Calculated properties

low-density a-InGaZnO₄ model with ρ = 5.53 g·cm⁻³, Ga atom (neighbours O at 1.80, 1.89 and 1.90 Å; H at 1.58 Å; nearest metal In at 3.05 Å; 1.58 Å from the defect) at an O vacancy holding one H (charge +1; as H on metal; the missing O was bonded to 1 In, 2 Ga and 1 Zn; nearest metals Ga at 1.7 Å, In at 2.5 Å, Ga at 2.6 Å, Zn at 2.7 Å and Ga at 3.4 Å) by LAK on r²SCAN geometries (remark: such values missed their lab check; a learned potential made the glass) → quadrupole coupling C_Q of ⁷¹Ga -25.6 MHz, field-gradient asymmetry η 0.31